Formula & Space group & System & Functional & Remark & Result \\
\hline
TbCr$_{4}$Al$_{8}$ & I4/mmm & - & r2SCAN meta-GGA & 4f levels left out & calculated bandgap energy 0.0 eV \\
Li$_{2}$S & P6$_{3}$/mmc & - & diffusion Monte Carlo on cohesion (with LDA's fixed nodes, against r2SCAN) & - & DMC correction to E$_{coh}$ 0.05 eV atom⁻¹ \\
RbNbO$_{3}$ & R3m & spin-restricted & r2SCAN meta-GGA & - & ΔH$_{f}$ -2.7 eV atom⁻¹ \\
Sr$_{8}$Bi$_{4}$O$_{17}$ & Cm & - & HSE06 hybrid DFT & - & calculated smallest direct band-gap energy E$_{g}$,dir 2.12 eV \\
Cu2MnAl Heusler alloy & Fm-3m & (331) surface & r2SCAN meta-GGA & - & vacuum work function 4.3 eV \\
ScSbTe$_{3}$ & Pnma & - & r2SCAN+D4 & - & compression modulus 25 GPa \\
neodymium cobalt boride NdCo12B6 & R-3m & - & r2SCAN meta-GGA & - & ρ$_{calc}$ 8.10 g/cm³; decomposition energy ΔE$_{d}$ (compound minus competing phases) -2 meV atom⁻¹; DOS at E$_{F}$ 0.55 per eV per atom \\
ErPbH & P-6m2 & - & HSE06 hybrid DFT & 4f levels left out & calculated bandgap energy 0.0 eV \\